Relaxed structures from a DFT study of these cases:
- an O vacancy with added 2 H near the interface of amorphous Al2O3 on β-Ga2O3(-201)
- an O vacancy near the interface of amorphous Al2O3 on β-Ga2O3(-201)

They can include metastable forms and reference structures, such as a clean host or a free molecule. Learned potentials proposed many of the starting structures, and made any amorphous part.

A periodic cell (Al48Ga60H2O161, charge +4), relaxed in r2SCAN:
271
Lattice="10.5862 0 0 0.3246 10.5813 0 0 0 25.3893" pbc="T T T"
Al 9.602 5.746 0.013
Al 0.432 9.935 0.122
Ga 5.907 8.7 0.171
Ga 3.653 6.708 0.277
Ga 7.767 0.118 0.408
Ga 1.711 4.337 0.441
Ga 9.991 2.329 0.586
O 7.084 1.812 0.735
O 3.407 4.892 0.826
O 5.423 6.98 0.818
O 9.52 0.566 1.095
O 1.118 2.708 1.065
O 0.441 5.603 1.104
O 7.554 9.108 1.05
O 4.72 10.013 1.087
O 6.125 4.191 1.248
O 8.395 6.239 1.221
O 3.994 1.944 1.273
O 2.549 7.764 1.267
O 10.453 8.582 1.323
O 1.787 10.494 1.327
O 8.905 3.549 1.418
Ga 4.309 3.854 2.21
Ga 6.416 5.995 2.153
Ga 8.664 8.071 2.239
Ga 3.151 9.299 2.212
Ga 2.041 1.655 2.336
Ga 1.035 7.226 2.311
Ga 7.336 3.001 2.452
Ga 4.889 0.826 2.581
Ga 9.396 5.061 2.59
Ga 10.818 10.141 2.703
O 2.776 3.238 3.205
O 4.917 5.377 3.211
O 7.101 7.445 3.197
O 3.213 0.411 3.349
O 5.572 2.534 3.277
O 9.906 6.801 3.303
O 0.546 1.156 3.446
O 7.659 4.708 3.37
O 2.098 6.052 3.42
O 4.284 8.232 3.391
O 1.476 8.872 3.431
O 9.204 9.535 3.421
O 6.456 10.311 3.407
O 8.335 1.803 3.503
O 10.56 3.957 3.553
Ga 3.766 6.57 4.045
Ga 1.672 4.406 4.136
Ga 5.96 8.613 4.06
Ga 7.758 0.184 4.175
Ga 9.972 2.339 4.207
Ga 5.392 2.681 5.21
Ga 9.759 6.91 5.218
Ga 3.173 0.542 5.273
Ga 7.553 4.803 5.262
Ga 1.377 8.972 5.314
O 4.918 0.963 5.635
O 7.104 3.084 5.702
O 9.285 5.204 5.697
O 0.881 7.276 5.731
O 3.086 9.419 5.736
O 4.214 3.868 5.909
O 6.391 6.005 5.934
O 3.663 6.64 5.905
O 8.591 8.098 5.936
O 5.86 8.759 5.904
O 7.673 0.297 5.99
O 2.021 1.76 5.951
O 9.848 2.416 6.02
O 1.492 4.513 5.966
O 10.774 10.204 5.954
Ga 0.483 1.158 7.022
Ga 2.672 3.279 7.002
Ga 10.279 4.164 7.037
Ga 4.851 5.4 6.964
Ga 1.895 6.251 7.016
Ga 7.046 7.518 6.982
Ga 4.09 8.37 7
Ga 9.223 9.616 7.005
Ga 6.251 10.508 6.997
Ga 8.093 2.054 7.051
O 9.306 0.785 8.008
O 6.523 1.475 7.981
O 0.908 2.909 8.006
O 8.711 3.6 8.009
O 3.113 5.026 7.995
O 0.334 5.685 8.006
O 5.284 7.145 7.983
O 2.517 7.803 7.969
O 7.456 9.25 7.99
O 4.698 9.935 7.955
O 1.546 0.064 8.188
O 3.728 2.188 8.17
O 5.899 4.323 8.181
O 8.091 6.429 8.188
O 10.275 8.527 8.191
Ga 3.226 0.526 8.785
Ga 5.39 2.665 8.803
Ga 7.564 4.785 8.824
Ga 9.767 6.868 8.814
Ga 1.37 8.977 8.794
Ga 9.204 0.885 9.882
Ga 0.797 3.02 9.881
Ga 2.994 5.123 9.881
Ga 5.185 7.229 9.866
Ga 7.357 9.338 9.869
O 0.322 1.323 10.403
O 2.509 3.431 10.397
O 4.693 5.554 10.426
O 6.882 7.652 10.42
O 9.054 9.775 10.409
O 3.123 0.624 10.628
O 8.04 2.092 10.62
O 10.215 4.217 10.622
O 1.827 6.314 10.64
O 4.005 8.422 10.591
O 1.255 9.072 10.638
O 6.187 10.551 10.592
O 5.297 2.754 10.653
O 7.473 4.873 10.678
O 9.666 6.965 10.665
Ga 1.356 0.25 11.641
Ga 6.486 1.501 11.63
Ga 2.463 7.839 11.64
Ga 4.646 9.956 11.608
Ga 3.537 2.381 11.675
Ga 8.672 3.631 11.653
Ga 5.705 4.498 11.717
Ga 0.266 5.735 11.676
Ga 7.898 6.594 11.725
Ga 10.09 8.704 11.671
O 2.888 9.575 12.649
O 10.711 10.252 12.639
O 4.745 1.134 12.703
O 1.994 1.771 12.655
O 6.934 3.255 12.731
O 4.138 3.922 12.672
O 6.335 6.026 12.718
O 8.54 8.134 12.67
O 7.518 0.42 12.83
O 9.713 2.556 12.836
O 1.305 4.647 12.844
O 9.119 5.362 12.78
O 0.691 7.485 12.758
O 5.677 8.878 12.819
O 3.466 6.808 12.924
Ga 9.217 0.874 13.33
Ga 0.825 2.973 13.38
Ga 2.972 5.118 13.447
Ga 5.16 7.233 13.443
Ga 7.366 9.317 13.373
Al 2.81 9.664 14.41
Al 4.69 1.153 14.496
Al 6.888 3.314 14.518
Al 9.144 5.407 14.601
Al 0.569 7.562 14.558
O 4.464 10.099 14.948
O 6.315 1.697 15.019
O 8.534 3.785 15.123
O 0.195 5.901 15.113
O 2.186 8.148 15.104
O 1.304 0.15 15.155
O 9.088 0.942 15.182
O 0.751 2.842 15.218
O 5.67 4.451 15.224
O 7.279 9.423 15.227
O 3.547 2.25 15.333
O 2.886 4.984 15.259
O 8.022 6.596 15.323
O 5.338 7.308 15.296
O 10 8.675 15.363
Al 1.893 1.645 15.95
Al 6.43 5.999 15.899
Al 7.327 0.565 16.066
Al 4.071 3.832 16.074
Al 5.584 8.977 16.121
Al 10.493 10.27 16.128
Al 9.67 2.633 16.202
Al 1.367 5.074 16.412
Al 8.47 8.215 16.364
Al 2.391 8.185 16.878
O 5.7 0.041 17.073
O 0.128 1.252 17.128
O 8.009 2.105 17.194
O 10.482 4.09 17.173
O 3.968 8.957 17.24
O 8.775 10.117 17.198
O 1.542 6.691 17.332
O 6.772 8.015 17.308
O 2.66 4.107 17.431
O 6.905 5.193 17.408
O 1.05 9.273 17.45
O 2.653 0.954 17.485
O 5.104 3.413 17.698
O 9.299 7.151 17.697
Al 4.127 0.057 17.856
Al 6.976 3.37 18.086
Al 1.17 0.261 18.159
Al 8.17 5.932 18.36
Al 0.331 7.418 18.572
Al 7.863 0.619 18.689
Al 3.819 4.066 18.707
Al 10.203 4.089 18.884
O 8.452 4.249 19.019
Al 6.655 8.318 19.044
O 6.661 1.919 19.251
O 10.697 5.733 19.515
O 4.363 0.406 19.617
O 7.596 9.673 19.642
O 4.257 5.497 19.668
O 7.439 6.824 19.737
O 2.147 7.791 19.674
O 4.962 8.344 19.686
O 1.281 0.033 19.851
O 9.174 0.724 19.899
O 0.446 2.838 19.85
O 10.329 8.536 19.917
Al 3.701 7.134 20.049
O 3.476 2.936 20.056
Al 5.176 1.977 20.206
Al 0.155 1.132 20.658
Al 9.066 9.598 20.744
Al 1.899 3.127 20.812
Al 1.304 8.969 20.817
Al 4.429 9.695 20.778
O 5.815 3.634 21.105
Al 0.344 5.927 21.225
Al 5.06 5.269 21.336
Al 7.972 6.585 21.381
H 8.463 2.151 21.623
O 1.605 4.71 21.655
O 4.19 6.859 21.766
O 2.933 9.432 21.782
O 10.659 10.272 21.849
O 1.431 1.863 21.943
O 9.246 5.363 21.853
O 8.598 8.128 21.946
O 5.213 1.358 21.95
O 0.899 7.391 22.028
O 5.589 9.277 22.06
O 6.479 6.123 22.234
O 7.818 0.108 22.294
O 9.077 2.343 22.362
Al 6.148 0.045 22.725
Al 5.203 2.989 22.662
O 4.183 4.44 22.739
Al 5.457 7.654 22.854
Al 8.929 4.021 22.988
Al 9.379 0.508 23.087
Al 2.557 4.844 23.157
H 6.807 4.919 23.372
Al 3.054 9.458 23.566
Al 1.652 1.796 23.685
O 7.181 4.039 23.708
Al 8.571 8.3 23.709
Al 0.942 7.428 23.763
O 6.87 7.994 24.031
O 2.967 0.596 24.121
O 2.01 3.475 24.13
O 2.154 6.192 24.236
O 4.231 8.211 24.197
O 0.042 1.225 24.3
O 9.83 7.113 24.281
O 1.442 9.047 24.255
O 5.125 2.498 24.351
O 9.802 4.259 24.449
O 9.307 9.835 24.395
O 5.895 0.01 24.502
Al 4.425 0.956 25.181
Al 6.436 3.217 25.232

A periodic cell (Al48Ga60H2O161, charge +4), relaxed in r2SCAN:
271
Lattice="10.5862 0 0 0.3246 10.5813 0 0 0 25.3893" pbc="T T T"
Ga 3.63 6.697 0.247
Ga 5.882 8.678 0.15
Al 0.395 9.778 0.184
Ga 7.717 0.064 0.403
Ga 1.739 4.285 0.544
Ga 10.022 2.155 0.693
O 7.014 1.722 0.849
O 3.419 4.865 0.831
O 5.401 6.953 0.797
O 0.395 5.516 1.037
O 9.508 0.435 1.138
O 1.162 2.617 1.057
O 7.539 9.049 1.055
O 4.707 9.992 1.102
O 6.141 4.136 1.248
O 8.368 6.181 1.192
O 3.937 1.904 1.334
O 8.926 3.481 1.305
O 2.534 7.723 1.284
O 10.426 8.449 1.331
O 1.744 10.41 1.354
Ga 6.403 5.954 2.107
Ga 4.331 3.809 2.218
Ga 3.157 9.258 2.216
Ga 8.652 8.032 2.251
Ga 2.091 1.622 2.373
Ga 7.336 2.945 2.442
Ga 1.03 7.205 2.352
Ga 9.4 5 2.531
Ga 4.904 0.776 2.591
Ga 10.833 10.12 2.754
O 2.777 3.23 3.219
O 4.931 5.339 3.206
O 7.098 7.382 3.191
O 5.572 2.491 3.292
O 7.692 4.639 3.344
O 9.899 6.735 3.291
O 3.22 0.36 3.374
O 2.097 6.011 3.409
O 4.288 8.19 3.392
O 9.214 9.486 3.435
O 6.47 10.261 3.416
O 0.559 1.146 3.451
O 8.362 1.763 3.491
O 10.568 3.914 3.512
O 1.467 8.831 3.458
Ga 3.772 6.526 4.04
Ga 1.663 4.378 4.15
Ga 5.968 8.562 4.062
Ga 7.768 0.149 4.177
Ga 9.978 2.319 4.224
Ga 5.396 2.65 5.22
Ga 7.561 4.769 5.238
Ga 9.757 6.869 5.212
Ga 3.18 0.508 5.296
Ga 1.381 8.935 5.346
O 4.926 0.931 5.642
O 7.112 3.053 5.694
O 9.291 5.164 5.69
O 0.881 7.234 5.726
O 3.092 9.383 5.743
O 4.218 3.84 5.913
O 6.403 5.972 5.924
O 3.667 6.606 5.899
O 8.6 8.069 5.933
O 5.868 8.725 5.903
O 7.683 0.273 5.989
O 2.026 1.734 5.957
O 9.855 2.395 6.028
O 1.488 4.485 5.971
O 10.78 10.184 5.956
Ga 0.488 1.138 7.036
Ga 2.677 3.256 7.012
Ga 10.279 4.144 7.049
Ga 4.859 5.374 6.962
Ga 1.898 6.225 7.022
Ga 7.055 7.489 6.979
Ga 4.101 8.341 7.003
Ga 9.228 9.593 7.009
Ga 6.26 10.482 7.001
Ga 8.097 2.034 7.057
O 9.313 0.769 8.01
O 6.528 1.455 7.982
O 0.914 2.892 8.013
O 8.713 3.58 8.016
O 3.117 5.007 7.996
O 0.336 5.666 8.012
O 5.293 7.12 7.98
O 2.519 7.781 7.965
O 7.465 9.23 7.988
O 4.705 9.91 7.956
O 1.558 0.04 8.188
O 3.738 2.165 8.171
O 5.907 4.301 8.178
O 8.1 6.408 8.185
O 10.287 8.507 8.187
Ga 3.237 0.503 8.792
Ga 5.397 2.647 8.808
Ga 7.568 4.769 8.828
Ga 9.772 6.854 8.821
Ga 1.379 8.957 8.803
Ga 9.21 0.887 9.888
Ga 0.803 3.022 9.889
Ga 3 5.126 9.886
Ga 5.192 7.231 9.868
Ga 7.364 9.34 9.871
O 0.331 1.323 10.401
O 2.518 3.432 10.395
O 4.701 5.554 10.421
O 6.89 7.654 10.414
O 9.063 9.775 10.405
O 3.131 0.625 10.63
O 8.047 2.099 10.617
O 10.222 4.225 10.621
O 1.833 6.322 10.638
O 4.011 8.428 10.588
O 1.263 9.075 10.642
O 6.195 10.557 10.589
O 5.304 2.757 10.654
O 7.48 4.879 10.678
O 9.673 6.97 10.668
Ga 1.365 0.258 11.645
Ga 6.494 1.509 11.634
Ga 2.47 7.847 11.648
Ga 4.654 9.963 11.611
Ga 3.546 2.389 11.677
Ga 8.679 3.64 11.656
Ga 5.712 4.508 11.72
Ga 0.273 5.744 11.682
Ga 7.905 6.604 11.729
Ga 10.097 8.713 11.678
O 10.718 10.264 12.64
O 4.755 1.147 12.704
O 2.002 1.782 12.652
O 6.944 3.271 12.73
O 4.144 3.933 12.67
O 6.338 6.042 12.714
O 8.543 8.148 12.669
O 2.898 9.586 12.653
O 7.531 0.431 12.826
O 9.725 2.566 12.831
O 1.316 4.657 12.841
O 9.129 5.377 12.782
O 0.701 7.501 12.763
O 5.688 8.89 12.817
O 3.476 6.817 12.923
Ga 9.227 0.888 13.337
Ga 0.834 2.985 13.382
Ga 5.167 7.249 13.449
Ga 7.373 9.333 13.38
Ga 2.981 5.129 13.451
Al 2.823 9.696 14.416
Al 4.701 1.184 14.499
Al 6.899 3.345 14.52
Al 9.155 5.438 14.606
Al 0.585 7.594 14.568
O 4.478 10.129 14.949
O 6.326 1.727 15.016
O 8.546 3.814 15.121
O 0.208 5.932 15.113
O 2.202 8.183 15.115
O 1.32 0.186 15.158
O 9.098 0.973 15.185
O 0.761 2.867 15.215
O 5.679 4.486 15.213
O 7.285 9.462 15.228
O 3.559 2.282 15.336
O 2.897 5.013 15.262
O 8.029 6.631 15.313
O 5.342 7.342 15.298
O 10.011 8.713 15.359
Al 6.439 6.034 15.895
Al 1.907 1.679 15.958
Al 7.338 0.602 16.069
Al 4.084 3.866 16.082
Al 5.587 9.018 16.129
Al 10.505 10.303 16.139
Al 9.681 2.664 16.201
Al 1.382 5.113 16.417
Al 8.478 8.257 16.365
Al 2.407 8.232 16.893
O 5.712 0.088 17.088
O 0.135 1.292 17.13
O 8.006 2.132 17.196
O 10.494 4.124 17.163
O 8.782 10.148 17.2
O 1.556 6.733 17.332
O 6.771 8.059 17.299
O 3.984 9.011 17.258
O 2.666 4.143 17.437
O 6.924 5.224 17.394
O 1.063 9.323 17.45
O 2.664 0.999 17.501
O 5.11 3.468 17.689
O 9.321 7.185 17.674
Al 4.146 0.118 17.89
Al 6.979 3.408 18.09
Al 1.174 0.311 18.172
Al 8.197 5.961 18.337
Al 0.342 7.457 18.571
Al 7.84 0.657 18.69
Al 3.828 4.108 18.714
Al 10.219 4.117 18.874
O 8.468 4.275 19.001
Al 6.64 8.352 19.036
O 6.655 1.97 19.264
O 10.701 5.766 19.502
O 7.577 9.712 19.64
O 4.376 0.464 19.66
O 4.24 5.543 19.679
O 7.461 6.876 19.678
O 2.139 7.857 19.656
O 4.954 8.367 19.721
O 0.467 2.876 19.848
O 1.261 0.094 19.865
O 9.151 0.761 19.908
O 10.323 8.59 19.895
O 3.496 2.984 20.067
Al 3.67 7.166 20.074
Al 5.202 2.062 20.284
Al 0.131 1.195 20.684
Al 9.056 9.625 20.728
Al 1.92 3.157 20.821
Al 1.286 9.024 20.804
Al 4.406 9.733 20.783
O 5.859 3.721 21.103
Al 0.29 5.922 21.22
Al 7.926 6.637 21.333
H 8.547 2.076 21.409
Al 5.04 5.309 21.359
O 1.592 4.741 21.662
O 9.151 5.366 21.777
O 4.081 6.876 21.808
O 2.904 9.468 21.79
O 8.601 8.157 21.907
O 10.656 10.307 21.862
O 5.31 1.474 22.017
O 1.44 1.904 21.962
O 0.86 7.395 21.997
O 6.414 6.269 22.119
O 5.538 9.348 22.09
O 9.129 2.346 22.156
O 7.812 0.101 22.342
Al 6.136 0.095 22.75
Al 5.446 3.113 22.784
Al 8.619 3.971 22.783
O 4.201 4.436 22.773
Al 5.431 7.686 22.826
Al 9.366 0.543 23.091
Al 2.587 4.904 23.14
O 7.108 3.62 23.649
Al 3.038 9.494 23.57
Al 1.604 1.843 23.703
Al 0.947 7.447 23.719
Al 8.554 8.341 23.657
H 10.646 4.11 24.022
O 6.862 8.029 24.007
O 1.778 3.603 24.12
O 2.9 0.628 24.16
O 9.705 4.365 24.199
O 2.183 6.253 24.221
O 9.826 7.149 24.246
O 4.228 8.259 24.211
O 10.526 1.38 24.292
O 1.426 9.053 24.258
O 5.005 2.508 24.444
O 9.324 9.834 24.409
O 5.894 0.03 24.535
Al 4.385 0.973 25.198
Al 6.437 3.113 25.238
Al 9.572 5.811 25.36

A periodic cell (Al48Ga60H2O161, charge +4), relaxed in r2SCAN:
271
Lattice="10.5862 0 0 0.3246 10.5813 0 0 0 25.3893" pbc="T T T"
Ga 5.929 8.68 0.128
Al 0.426 9.8 0.131
Ga 3.655 6.731 0.204
Ga 7.742 0.073 0.418
H 8.856 3.775 0.371
Ga 1.751 4.357 0.498
Ga 10.259 1.978 0.727
O 3.442 4.895 0.828
O 5.438 6.96 0.78
O 7.011 1.728 0.878
O 0.386 5.565 1.03
O 1.255 2.7 1.149
O 7.55 9.062 1.083
O 4.725 9.991 1.116
O 9.509 0.407 1.225
O 9.056 3.362 1.228
O 6.188 4.123 1.234
O 8.389 6.119 1.183
O 2.572 7.734 1.284
O 10.445 8.445 1.32
O 3.969 1.909 1.357
O 1.757 10.425 1.357
Ga 6.425 5.976 2.079
Ga 4.328 3.837 2.218
Ga 3.183 9.269 2.211
Ga 1.063 7.234 2.338
Ga 8.681 8.096 2.284
Ga 2.161 1.662 2.435
Ga 7.264 2.927 2.488
Ga 4.929 0.765 2.601
Ga 9.441 5.095 2.554
Ga 10.874 10.132 2.751
O 4.97 5.352 3.194
O 7.137 7.38 3.191
O 5.564 2.497 3.318
O 2.833 3.253 3.286
O 7.746 4.61 3.313
O 9.918 6.788 3.307
O 3.245 0.366 3.395
O 0.577 1.184 3.438
O 2.119 6.027 3.397
O 4.323 8.198 3.39
O 6.506 10.269 3.428
O 8.385 1.791 3.468
O 10.579 3.94 3.471
O 1.499 8.846 3.46
O 9.258 9.507 3.472
Ga 3.799 6.538 4.035
Ga 6 8.563 4.067
Ga 7.801 0.175 4.186
Ga 9.995 2.351 4.222
Ga 1.673 4.406 4.151
Ga 7.572 4.782 5.226
Ga 9.767 6.897 5.236
Ga 3.196 0.517 5.322
Ga 5.395 2.663 5.251
Ga 1.392 8.952 5.351
O 4.942 0.938 5.649
O 7.124 3.066 5.676
O 9.305 5.178 5.665
O 0.897 7.247 5.722
O 3.106 9.389 5.743
O 4.221 3.858 5.925
O 6.415 5.985 5.911
O 3.678 6.615 5.893
O 8.604 8.094 5.937
O 5.882 8.736 5.905
O 7.699 0.298 5.993
O 2.035 1.747 5.959
O 9.865 2.416 6.021
O 1.486 4.498 5.968
O 10.792 10.202 5.956
Ga 0.497 1.153 7.043
Ga 2.678 3.272 7.022
Ga 10.285 4.161 7.049
Ga 4.867 5.39 6.966
Ga 1.905 6.239 7.026
Ga 7.061 7.504 6.986
Ga 4.109 8.352 7.006
Ga 9.238 9.615 7.02
Ga 6.271 10.495 7.011
Ga 8.104 2.052 7.058
O 9.321 0.789 8.011
O 6.532 1.478 7.975
O 0.915 2.908 8.012
O 8.715 3.602 8.002
O 3.116 5.022 7.997
O 0.335 5.686 8.002
O 5.3 7.13 7.979
O 2.527 7.794 7.964
O 7.472 9.25 7.992
O 4.711 9.923 7.955
O 1.569 0.049 8.183
O 3.746 2.173 8.166
O 5.916 4.312 8.171
O 8.11 6.419 8.175
O 10.299 8.518 8.181
Ga 3.244 0.515 8.8
Ga 5.4 2.663 8.815
Ga 7.572 4.785 8.832
Ga 9.776 6.871 8.828
Ga 1.387 8.97 8.81
Ga 9.206 0.903 9.895
Ga 0.798 3.036 9.896
Ga 2.992 5.143 9.893
Ga 5.185 7.247 9.874
Ga 7.358 9.358 9.881
O 0.331 1.333 10.391
O 2.517 3.444 10.385
O 4.698 5.566 10.412
O 6.888 7.665 10.403
O 9.063 9.786 10.396
O 3.124 0.638 10.633
O 8.038 2.116 10.608
O 10.213 4.242 10.614
O 1.822 6.34 10.634
O 4.002 8.445 10.586
O 1.257 9.089 10.643
O 6.184 10.577 10.583
O 5.297 2.772 10.655
O 7.474 4.894 10.676
O 9.668 6.986 10.669
Ga 6.486 1.525 11.639
Ga 4.645 9.98 11.62
Ga 1.357 0.273 11.652
Ga 3.537 2.405 11.682
Ga 8.671 3.654 11.659
Ga 5.702 4.523 11.722
Ga 0.264 5.759 11.688
Ga 7.895 6.62 11.731
Ga 2.459 7.864 11.655
Ga 10.089 8.727 11.684
O 1.989 1.802 12.645
O 10.707 10.28 12.634
O 4.742 1.16 12.704
O 6.933 3.282 12.725
O 4.131 3.952 12.663
O 6.325 6.06 12.704
O 8.53 8.165 12.663
O 2.885 9.599 12.658
O 7.526 0.439 12.816
O 9.72 2.573 12.821
O 1.31 4.667 12.833
O 9.118 5.39 12.774
O 0.69 7.514 12.77
O 5.683 8.902 12.806
O 3.466 6.829 12.918
Ga 9.218 0.899 13.345
Ga 0.823 2.999 13.392
Ga 5.154 7.267 13.448
Ga 7.364 9.346 13.39
Ga 2.969 5.144 13.458
Al 2.8 9.709 14.427
Al 4.678 1.191 14.505
Al 6.879 3.354 14.519
Al 9.135 5.45 14.602
Al 0.57 7.606 14.582
O 4.46 10.134 14.944
O 6.306 1.734 15.003
O 1.299 0.213 15.147
O 8.529 3.825 15.102
O 0.188 5.938 15.108
O 2.181 8.2 15.132
O 9.083 0.975 15.185
O 0.743 2.894 15.22
O 5.652 4.497 15.191
O 7.265 9.47 15.231
O 3.533 2.288 15.338
O 2.877 5.026 15.265
O 8.006 6.644 15.298
O 5.32 7.354 15.291
O 9.993 8.723 15.369
Al 6.416 6.043 15.881
Al 1.875 1.694 15.977
Al 7.318 0.62 16.076
Al 4.062 3.873 16.078
Al 5.564 9.027 16.135
Al 9.648 2.679 16.203
Al 10.495 10.315 16.151
Al 1.351 5.114 16.419
Al 8.455 8.267 16.373
Al 2.374 8.261 16.922
O 5.682 0.099 17.078
O 0.11 1.326 17.126
O 7.977 2.151 17.159
O 10.457 4.136 17.168
O 8.747 10.152 17.205
O 1.519 6.746 17.327
O 6.742 8.05 17.297
O 3.967 9.021 17.261
O 2.624 4.138 17.433
O 6.902 5.211 17.361
O 1.05 9.381 17.443
O 2.63 1.014 17.522
O 5.075 3.482 17.669
O 9.287 7.173 17.672
Al 4.115 0.126 17.888
Al 6.948 3.394 18.07
Al 1.122 0.362 18.216
Al 8.166 5.936 18.316
Al 0.307 7.416 18.578
Al 7.78 0.612 18.714
Al 3.791 4.093 18.708
Al 10.174 4.098 18.881
O 8.426 4.257 18.985
Al 6.604 8.289 19.044
O 6.601 1.945 19.214
O 10.67 5.746 19.501
O 2.137 7.899 19.619
O 7.522 9.658 19.644
O 4.351 0.44 19.662
O 4.186 5.524 19.686
O 7.409 6.8 19.673
O 4.931 8.327 19.736
O 1.162 0.166 19.909
O 9.085 0.679 19.911
O 0.397 2.874 19.885
O 10.32 8.577 19.851
O 3.474 2.949 20.044
Al 3.625 7.15 20.085
Al 5.186 2.04 20.273
Al 9.04 9.553 20.682
Al 10.544 1.248 20.776
Al 1.898 3.091 20.806
Al 1.256 9.069 20.766
Al 4.379 9.705 20.769
O 5.817 3.7 21.083
Al 0.261 5.849 21.224
Al 7.91 6.508 21.322
Al 5.001 5.283 21.355
O 1.585 4.688 21.646
O 9.141 5.233 21.769
O 4.052 6.851 21.818
O 8.613 8.037 21.801
O 2.878 9.448 21.768
O 0.868 7.332 21.943
O 10.621 10.225 21.884
O 5.362 1.443 22.007
O 1.49 1.86 21.974
O 6.385 6.224 22.127
O 5.469 9.335 22.117
O 9.344 2.206 22.363
O 8.132 10.404 22.459
Al 6.117 0.05 22.764
Al 5.45 3.084 22.764
Al 8.672 3.769 22.75
O 4.188 4.405 22.784
Al 5.433 7.651 22.812
Al 9.373 0.557 23.087
Al 2.562 4.868 23.121
Al 8.525 8.53 23.483
Al 3.063 9.463 23.538
O 7.12 3.51 23.645
Al 0.952 7.456 23.649
Al 1.673 1.801 23.689
O 6.881 8.067 23.964
O 1.759 3.572 24.135
H 10.54 4.133 24.133
O 2.956 0.579 24.152
O 2.137 6.212 24.22
O 9.822 7.285 24.172
O 4.228 8.204 24.217
O 1.47 9.021 24.246
O 9.615 4.45 24.269
O 0.137 1.167 24.429
O 4.954 2.485 24.432
O 9.344 9.889 24.471
O 5.902 0.029 24.56
Al 4.386 0.945 25.215
Al 6.378 3.066 25.221
Al 9.606 6.015 25.318
